Formula	Space group	Case	Functional	Remark	Substitution energy E_sub [eV]
rhombohedral ordered Ge0.8125Si0.1875	R3m, no. 160	Al_Ge (site 9 of 13), 1 in 39	r2SCAN	doubtful	0.3